Simulation summary

compound, system, theory, remark, result
a-HfO2 with a surface OH coverage of 6.7 per nm², "reaction C4H10O3P* + H* → C4H10 + HO3P* at a full inhibitor layer of butylphosphonic acid (bound by BuPO3H2 + OH* → PC4H10O3* + H2O; 3.3 per nm²), 1.19 nm² cell", transition-state theory on optB88-vdW//r2SCAN+rVV10, r2SCAN+rVV10 missed its lab check on layers' densities and losses; one patch of a glass that a learned potential made; other bonds change too; with estimated vibrations, log10[k₊ (s⁻¹)] for the forward reaction at 250 °C -17.6
monoclinic ZrO2, "H_i, net spin 0 μB at charge +1 and 1 μB at charge 0", DD-r2SCAN, one charge is never the lowest (negative U); the host also self-traps holes; such values missed their lab check, emission bandwidth at 0 K for hole capture by a center of charge 0 0.56 eV
amorphous indium gallium zinc oxide with an atomic ratio of In:Ga:Zn = 1:3:6, "Ga atom (neighbours O at 1.75, 1.76 and 1.77 Å; nearest metal Zn at 3.01 Å; 2.41 Å from the defect) at an O vacancy (charge +2; the missing O was bonded to 2 Ga and 2 Zn; nearest metals Zn at 2.4 Å, Ga at 2.4 Å, Zn at 2.5 Å, Ga at 3.0 Å and Zn at 3.1 Å)", HSE06 on r2SCAN geometries, such values missed their lab check; a learned potential made the glass, gallium-71 quadrupolar coupling C_Q 69.3 MHz; EFG asymmetry parameter η 0.08
"CCCHCCC(a) → CCHCC(a) + C2(a), IrAl(110), Al/Ir termination", -, RPBE//rev-vdW-DF2, -, E_a from the adsorbed reactant 1.60 eV